First-principles data

Q: What does ωB97M-V/SMD//B3LYP-D4 give for aqueous-phase Si–Cl bond breaking by F⁻ attack on a SiH(SiH3)2–Cl cluster representing silicon after halogen etching (associative attack at 1 molar etchant, with 3 more water molecules included explicitly) (remark: this method missed its lab check; no saddle was found, so a constrained structure stands in for it)?
A: The electronic energy of the first transition state relative to the separated reactants (Si-F forms) is -28.0 kJ/mol and the electronic energy of the second transition state relative to the separated reactants (Si-Cl breaks) is -64.1 kJ/mol.

Q: What does ωB97M-V//ωB97X-D3(BJ) give for the gas-phase reaction e + S(O)H → SO + H⁺ + 2e (remark: not checked against measurements)?
A: The thermochemical threshold energy at 0 K is 15.96 eV.

Q: What does ωB97M-V//ωB97X-D3(BJ) give for the gas-phase dissociative ionization e⁻ + In(O2CH)3 → In(O2CH)2 + O2CH⁺ (rearranged) + 2 e⁻ (remark: not checked against measurements)?
A: The thermochemical threshold energy at 0 K is 11.66 eV.

Q: What does r²SCAN+rVV10//rev-vdW-DF2 give for CCCCC(ads) → CCCC(ads) + C(ads) on Si-terminated CoSi2(111) (remark: the same calculation in rev-vdW-DF2 missed its lab check; the surface itself rearranges; the barrier may be far too high, as the path may not begin at the reactant's lowest pose)?
A: The activation barrier from the adsorbed reactant is 1.38 eV.

Q: What does HSE06 ΔSCF on r²SCAN+rVV10 geometries give for an N atom (bonded to 2 C and Si) of intact adsorbed SiMe2(NMe2)2 on dehydrated amorphous SiO2 with strained, exposed Si sites and 1.4 free OH/nm² (adsorbed at an areal density of 0.69/nm²) (remark: its lab check passed, but had no case like this; one small patch, and a learned potential made the glass; the surface is metastable, as it has a lower form)?
A: The core-level N 1s binding energy (from the vacuum level of the adsorbate-free surface, calibrated to one measured line) is 405.07 eV.

Task: estimate the PBEsol (partly with r²SCAN force constants) + T-matrix and Boltzmann transport result for Co_{Ga} in zinc-blende gallium(III) arsenide (1 × 10^20 defects per cm^3, each with charge -1 and 3 unpaired electrons, no phonon scattering by free carriers) (remark: the same calculation in r2SCAN missed its lab check on dopants that give free carriers; the defect's scattering is probably a little low; leaves out scattering by the defect's spin or reorientation; the change in the bonds probably reaches beyond the atoms calculated).
Answer: lattice thermal conductivity at 200 K 49.5 W/(m K), lattice thermal conductivity at 400 K 23.4 W/(m K) and lattice thermal conductivity at 600 K 14.9 W/(m K)

Q: What does scalar-relativistic r²SCAN give for the Mn–Cd pair (neutral atoms, isolated) (minimum-energy electronic state among those found)?
A: The highest occupied orbital energy (0.3 Å apart) is -4.89 eV, the highest occupied orbital energy (0.35 Å apart) is -5.83 eV, the highest occupied orbital energy (0.4 Å apart) is -6.10 eV, the highest occupied orbital energy (0.45 Å apart) is -5.77 eV, the highest occupied orbital energy (0.5 Å apart) is -5.26 eV and the highest occupied orbital energy (0.6 Å apart) is -4.29 eV.

Task: estimate the transition-state theory on rev-vdW-DF2//r²SCAN+rVV10 result for the etch step (*NH)(*O)SiF2 + HF(g) + HF(g) → (*O)SiF3···*NH2 + HF(g) (HF adding across the Si-N back bond, with a second HF as the proton's relay; once the site has reacted with 1 HF) on NH2/OH/NH-terminated a-Si2N2O (1.7, 3.4 and 3.4 groups/nm², respectively) (reactant geometry at the Si center: r(Si-F) = 1.58, 1.60 Å, r(Si-O) = 1.62 Å, r(Si-N) = 1.68 Å, in-plane cell area 1.18 nm²) (remark: r2SCAN+rVV10 missed its lab check on barriers; a higher saddle may lie on the way; its edge-sharing tetrahedra may be unusually reactive; one patch of a glass that a learned potential made; one site of one small amorphous model; the surface is metastable, as it has a lower form).
Answer: log10 of the rate constant of crossing the barrier in s⁻¹ (from the adsorbed state, 25 °C) -3.4, log10 of the rate constant of crossing the barrier in s⁻¹ (from the adsorbed state, 250 °C) 2.9 and log10 of the rate constant of crossing the barrier in s⁻¹ (from the adsorbed state, 600 °C) 6.3

Q: What does r²SCAN-D4//ωB97X-D3(BJ) give for gaseous WBr2 (name: tungsten dibromide) (remark: not checked against measurements)?
A: The vertical ionization energy is 7.95 eV, the adiabatic ionization energy is 7.76 eV and the vertical electron affinity is 1.52 eV.

Q: What does LDA give for wurtzite GaN with La on 8.33% of the cation sites ((0001) film at -3% biaxial strain, one quasi-random Ga44La4N48 cell) (remark: not checked against measurements)?
A: The lattice constant a is 3.126 Å and the lattice constant c is 5.312 Å.

Q: What does DD-r²SCAN give for v_{Ga}-O_{N} in wurtzite gallium(III) nitride (lowest formation energy configuration for each q) (remark: the spin is unsure; not checked against measurements)?
A: The lowest principal value of the elastic dipole (positive if it expands the crystal) (charge 0) is 1.7 eV, the middle principal value of the elastic dipole (positive if it expands the crystal) (charge 0) is 1.8 eV and the highest principal value of the elastic dipole (positive if it expands the crystal) (charge 0) is 5.5 eV.

Q: What does scalar-relativistic CCSD(T) give for the S–I pair (neutral atoms, isolated) (lowest-energy state found, with respect to the isolated atoms) (remark: not checked against measurements; less sure, as one determinant describes the pair poorly)?
A: The interaction energy (0.45 Å apart) is 2062.6 eV.

Task: estimate the r2SCAN result for intact Si–Si bond close to the Si4O5N2/Si(001) interface (0.1 Å into the amorphous Si4O5N2 from interface 2, at a site bonded to 1 N + 3 Si, Fermi level at the VBM of Si) (remark: one site in one model; a lower state of another sort isn't counted; not checked against measurements).
Answer: formation energy from the neutral site as built (charge 0) 0.00 eV

Q: What does a collision-limit estimate on r²SCAN-D4//PBE0-D3(BJ) give for the gas-phase reaction Co(SiH3)(CO)4 → Co(SiH3)(CO)3 + CO (remark: not checked against measurements)?
A: The log10 of an upper bound on the high-pressure rate constant in s⁻¹ (200 °C) is -0.4, the log10 of an upper bound on the high-pressure rate constant in s⁻¹ (300 °C) is 2.9 and the log10 of an upper bound on the high-pressure rate constant in s⁻¹ (400 °C) is 5.1.

Task: estimate the RPBE result for F_{i} in Ni2Si (dinickel silicide) (Pnma, No. 62) (remark: not checked against measurements).
Answer: formation energy relative to that of F's most stable site (extreme Ni-rich limit, where a native defect costs no energy) 1.48 eV, formation energy relative to that of F's most stable site (extreme Si-rich limit, where a native defect costs no energy) 1.80 eV and formation energy relative to that of F's most stable site (chemical potentials midway between their two extremes) 1.29 eV

Task: estimate the B2GP-PLYP-D3(BJ)//ωB97X-D3(BJ) result for the gas-phase dissociative ionization e⁻ + Si2H3 → SiH2⁺ + SiH + 2 e⁻ (parent molecule: disilenyl radical) (remark: not checked against measurements).
Answer: thermochemical threshold energy at 0 K 11.36 eV